{"compound": "BiMnS3", "space_group": "C2/m", "method": "DFT-LDA", "largest local spin magnetic moment μ_spin [Bohr magnetons]": 2.425}
{"compound": "Pt6TiSi6", "space_group": "P6/mmm", "system": "at 10 GPa", "method": "GGA-PBE", "largest local spin magnetic moment μ_spin [Bohr magnetons]": 0.002, "spin polarization ratio near the Fermi energy [%]": 5.07}
{"compound": "CrMnV2O8", "space_group": "C2/m", "method": "r2SCAN meta-GGA", "largest local spin magnetic moment μ_spin [Bohr magnetons]": 3.730}
{"compound": "Al5Ni2CoRu", "space_group": "Pmm2", "system": "at 8 GPa", "method": "GGA-PBE", "remark": "doubtful", "largest local spin magnetic moment μ_spin [Bohr magnetons]": 1.090}
{"compound": "GaMo4Se8", "space_group": "F-43m", "method": "GGA-PBEsol", "largest local spin magnetic moment μ_spin [Bohr magnetons]": 0.138}
{"compound": "ZrCrN2Cl", "space_group": "F222", "system": "fixed VZrN2Cl cell", "method": "GGA-PBEsol", "largest local spin magnetic moment μ_spin [Bohr magnetons]": 2.191}
{"compound": "VHf3O8", "space_group": "Amm2", "method": "DFT-LDA", "largest local spin magnetic moment μ_spin [Bohr magnetons]": 0.985}
{"compound": "MoCoO3F2", "space_group": "Cmcm", "method": "PBE+U", "largest local spin magnetic moment μ_spin [Bohr magnetons]": 2.790}
{"compound": "MnTe", "space_group": "Cmc21", "system": "+0.75% uniaxial strain along [010]", "method": "HSEsol", "largest local spin magnetic moment μ_spin [Bohr magnetons]": 4.392, "measured": "unstrained MnTe (NiAs type, P63/mmc): ordered moment 5 μB (for Mn)"}
{"compound": "VTi2HfO8", "space_group": "P2", "method": "GGA-PBE", "largest local spin magnetic moment μ_spin [Bohr magnetons]": 0.907}
{"compound": "ZnMnTe2", "space_group": "Cm", "system": "+1.5% equibiaxial strain in (010), other strain components zero", "method": "DFT-LDA", "largest local spin magnetic moment μ_spin [Bohr magnetons]": 4.612}
{"compound": "FeBi2ScO6", "space_group": "R3", "method": "r²SCAN+rVV10", "largest local spin magnetic moment μ_spin [Bohr magnetons]": 4.091}